DFT results

## Zr-Ti-Sn compound ZrTiSn (space group #139)
DFT (r2SCAN) results
states at the Fermi level: 0.53 per eV per atom

## La-Ni-Pd compound La4Ni2Pd (space group #9)
DFT (r2SCAN) results
states at the Fermi level: 0.78 per eV per atom

## Zr2Co3Cu4 (space group Fmmm)
DFT (r2SCAN) results
states at the Fermi level: 0.56 per eV per atom

## Cu-Al compound CuAl2 (space group #141)
DFT (r2SCAN) results
states at the Fermi level: 0.30 per eV per atom

## La2RuAg (space group P4/mmm)
DFT (r2SCAN) results
states at the Fermi level: 0.69 per eV per atom

## Y10Bi3Te3 (yttrium bismuth telluride) (space group #189)
r2SCAN+rVV10 results
states at the Fermi level: 0.46 per eV per atom

## ordered Ba0.1Sr0.6Ca0.3 (space group #2)
DFT (r2SCAN) results
states at the Fermi level: 0.99 per eV per atom

## Ca-Ni-Zn compound CaNi5Zn7 (space group #44)
DFT (r2SCAN) results
states at the Fermi level: 0.38 per eV per atom

## ZrCoRu2B (zirconium cobalt ruthenium boride) (space group #123)
DFT (r2SCAN) results
states at the Fermi level: 0.42 per eV per atom

## La2Co4Ge3Sb (space group #99)
DFT (r2SCAN) results
states at the Fermi level: 0.52 per eV per atom

## Ho-Fe-Sn compound HoFe6Sn6 (space group #71)
DFT (r2SCAN) results
states at the Fermi level: 0.38 per eV per atom

## Pr-Zn compound Pr3Zn11 (space group #71)
DFT (r2SCAN) results
states at the Fermi level: 0.45 per eV per atom

## FePd2Pt (space group P21/m)
DFT (r2SCAN) results
states at the Fermi level: 0.56 per eV per atom

## Mn2RhS4 (manganese rhodium sulfide) (space group #12)
DFT (r2SCAN) results
states at the Fermi level: 0.19 per eV per atom

## Sr2AgGe (strontium silver germanide) (space group #225)
DFT (r2SCAN) results
states at the Fermi level: 0.60 per eV per atom

## Ti2Pt9Sb (titanium platinum antimonide) (space group #123)
DFT (r2SCAN) results
states at the Fermi level: 0.59 per eV per atom